DFT results

Task: estimate the r²SCAN result for orthorhombic ScPtGa2 [Cmcm].
Answer: absorption cross section per unit volume of a small sphere in water from 400 to 700 nm 15 μm²/μm³ and absorption cross section per unit volume of a small sphere in water from 700 to 1350 nm 5.4 μm²/μm³

Task: estimate the r²SCAN result for PrOs4Sb12 [Im-3].
Answer: absorption cross section per unit volume of a small sphere in water from 400 to 700 nm 7.2 μm²/μm³ and absorption cross section per unit volume of a small sphere in water from 700 to 1350 nm 2.4 μm²/μm³

Q: What does r²SCAN give for Pd2InSi [Pmmn]?
A: The absorption cross section per unit volume of a small sphere in water from 400 to 700 nm is 16 μm²/μm³ and the absorption cross section per unit volume of a small sphere in water from 700 to 1350 nm is 6.2 μm²/μm³.

Task: estimate the r²SCAN result for monoclinic Pd3Zn2In2 [C2/m].
Answer: absorption cross section per unit volume of a small sphere in water from 400 to 700 nm 27 μm²/μm³ and absorption cross section per unit volume of a small sphere in water from 700 to 1350 nm 3.6 μm²/μm³

Q: What does r²SCAN give for tetragonal AgAu6Zn4 [I-42m]?
A: The absorption cross section per unit volume of a small sphere in water from 400 to 700 nm is 14 μm²/μm³ and the absorption cross section per unit volume of a small sphere in water from 700 to 1350 nm is 1.9 μm²/μm³.

Q: What does r²SCAN give for LiHfAu [P4/nmm]?
A: The absorption cross section per unit volume of a small sphere in water from 400 to 700 nm is 12 μm²/μm³ and the absorption cross section per unit volume of a small sphere in water from 700 to 1350 nm is 7.0 μm²/μm³.

Q: What does r²SCAN give for orthorhombic Dy2Tl [Pmmn]?
A: The absorption cross section per unit volume of a small sphere in water from 400 to 700 nm is 18 μm²/μm³ and the absorption cross section per unit volume of a small sphere in water from 700 to 1350 nm is 4.8 μm²/μm³.

Q: What does r²SCAN give for tetragonal CoSn2 [I4/mcm]?
A: The absorption cross section per unit volume of a small sphere in water from 400 to 700 nm is 8.7 μm²/μm³ and the absorption cross section per unit volume of a small sphere in water from 700 to 1350 nm is 3.8 μm²/μm³.

Q: What does r²SCAN give for RhGa3 [P42/mnm]?
A: The absorption cross section per unit volume of a small sphere in water from 400 to 700 nm is 9.3 μm²/μm³ and the absorption cross section per unit volume of a small sphere in water from 700 to 1350 nm is 4.6 μm²/μm³.

Q: What does r²SCAN give for tetragonal Ta2CrB2 [P4/mbm]?
A: The absorption cross section per unit volume of a small sphere in water from 400 to 700 nm is 11 μm²/μm³ and the absorption cross section per unit volume of a small sphere in water from 700 to 1350 nm is 3.7 μm²/μm³.

Task: estimate the r²SCAN result for MgZnGe [Pnma].
Answer: absorption cross section per unit volume of a small sphere in water from 400 to 700 nm 4.9 μm²/μm³ and absorption cross section per unit volume of a small sphere in water from 700 to 1350 nm 1.5 μm²/μm³

Q: What does r²SCAN give for tetragonal Sr2Pt4Ga3Sn [P-4m2]?
A: The absorption cross section per unit volume of a small sphere in water from 400 to 700 nm is 28 μm²/μm³ and the absorption cross section per unit volume of a small sphere in water from 700 to 1350 nm is 4.8 μm²/μm³.

Q: What does r²SCAN give for hexagonal Y3Mg3Zn2Al [P-62m]?
A: The absorption cross section per unit volume of a small sphere in water from 400 to 700 nm is 19 μm²/μm³ and the absorption cross section per unit volume of a small sphere in water from 700 to 1350 nm is 4.7 μm²/μm³.

Q: What does r²SCAN give for orthorhombic Sc2NiSe [Cmcm]?
A: The absorption cross section per unit volume of a small sphere in water from 400 to 700 nm is 18 μm²/μm³ and the absorption cross section per unit volume of a small sphere in water from 700 to 1350 nm is 8.8 μm²/μm³.

Task: estimate the r²SCAN result for tetragonal Ti5Mo [P4/mmm].
Answer: absorption cross section per unit volume of a small sphere in water from 400 to 700 nm 14 μm²/μm³ and absorption cross section per unit volume of a small sphere in water from 700 to 1350 nm 5.3 μm²/μm³

Task: estimate the r²SCAN result for MgCu2-type SmRu2.
Answer: absorption cross section per unit volume of a small sphere in water from 400 to 700 nm 11 μm²/μm³ and absorption cross section per unit volume of a small sphere in water from 700 to 1350 nm 2.4 μm²/μm³

Q: What does r²SCAN give for orthorhombic Sr2NiPdGa4 [Amm2]?
A: The absorption cross section per unit volume of a small sphere in water from 400 to 700 nm is 24 μm²/μm³ and the absorption cross section per unit volume of a small sphere in water from 700 to 1350 nm is 5.6 μm²/μm³.

Q: What does r²SCAN give for tetragonal HfNi6Ga [P4/mmm]?
A: The absorption cross section per unit volume of a small sphere in water from 400 to 700 nm is 14 μm²/μm³ and the absorption cross section per unit volume of a small sphere in water from 700 to 1350 nm is 2.7 μm²/μm³.

Q: What does r²SCAN give for rhombohedral Ti4WC4N [R-3m]?
A: The absorption cross section per unit volume of a small sphere in water from 400 to 700 nm is 13 μm²/μm³ and the absorption cross section per unit volume of a small sphere in water from 700 to 1350 nm is 9.7 μm²/μm³.

Task: estimate the r²SCAN result for hexagonal Sr2PtAuP2 [P-6m2].
Answer: absorption cross section per unit volume of a small sphere in water from 400 to 700 nm 21 μm²/μm³ and absorption cross section per unit volume of a small sphere in water from 700 to 1350 nm 6.6 μm²/μm³

Q: What does r²SCAN give for tetragonal YCu4P3 [P4/mmm]?
A: The absorption cross section per unit volume of a small sphere in water from 400 to 700 nm is 12 μm²/μm³ and the absorption cross section per unit volume of a small sphere in water from 700 to 1350 nm is 5.2 μm²/μm³.

Task: estimate the r²SCAN result for monoclinic Mg4Ag4Ga3 [C2/m].
Answer: absorption cross section per unit volume of a small sphere in water from 400 to 700 nm 8.9 μm²/μm³ and absorption cross section per unit volume of a small sphere in water from 700 to 1350 nm 3.4 μm²/μm³

Q: What does r²SCAN give for orthorhombic Ba2Pd5Ge4 [Fmmm]?
A: The absorption cross section per unit volume of a small sphere in water from 400 to 700 nm is 25 μm²/μm³ and the absorption cross section per unit volume of a small sphere in water from 700 to 1350 nm is 8.6 μm²/μm³.

Q: What does r²SCAN give for trigonal Ba3LaTa2O9 [P-3m1]?
A: The absorption cross section per unit volume of a small sphere in water from 400 to 700 nm is 1.7 μm²/μm³ and the absorption cross section per unit volume of a small sphere in water from 700 to 1350 nm is 16 μm²/μm³.

Q: What does r²SCAN give for RuRhPd2 [R3m]?
A: The absorption cross section per unit volume of a small sphere in water from 400 to 700 nm is 8.3 μm²/μm³ and the absorption cross section per unit volume of a small sphere in water from 700 to 1350 nm is 2.3 μm²/μm³.

Q: What does r²SCAN give for monoclinic LaMg11In [C2/m]?
A: The absorption cross section per unit volume of a small sphere in water from 400 to 700 nm is 11 μm²/μm³ and the absorption cross section per unit volume of a small sphere in water from 700 to 1350 nm is 2.5 μm²/μm³.

Q: What does r²SCAN give for monoclinic PtAu8Zn2 [C2/m]?
A: The absorption cross section per unit volume of a small sphere in water from 400 to 700 nm is 26 μm²/μm³ and the absorption cross section per unit volume of a small sphere in water from 700 to 1350 nm is 2.8 μm²/μm³.

Q: What does r²SCAN give for tetragonal V3W4Cr [P4/mmm]?
A: The absorption cross section per unit volume of a small sphere in water from 400 to 700 nm is 10 μm²/μm³ and the absorption cross section per unit volume of a small sphere in water from 700 to 1350 nm is 4.4 μm²/μm³.

Q: What does r²SCAN give for monoclinic BaPd3P2 [C2/m]?
A: The absorption cross section per unit volume of a small sphere in water from 400 to 700 nm is 26 μm²/μm³ and the absorption cross section per unit volume of a small sphere in water from 700 to 1350 nm is 7.0 μm²/μm³.

Q: What does r²SCAN give for orthorhombic Li5Ca7Sn11 [Cmcm]?
A: The absorption cross section per unit volume of a small sphere in water from 400 to 700 nm is 13 μm²/μm³ and the absorption cross section per unit volume of a small sphere in water from 700 to 1350 nm is 7.3 μm²/μm³.

Task: estimate the r²SCAN result for hexagonal Ta4InAlC2 [P-6m2].
Answer: absorption cross section per unit volume of a small sphere in water from 400 to 700 nm 12 μm²/μm³ and absorption cross section per unit volume of a small sphere in water from 700 to 1350 nm 5.5 μm²/μm³

Task: estimate the r²SCAN result for Nb5S4 [I4/m].
Answer: absorption cross section per unit volume of a small sphere in water from 400 to 700 nm 14 μm²/μm³ and absorption cross section per unit volume of a small sphere in water from 700 to 1350 nm 5.3 μm²/μm³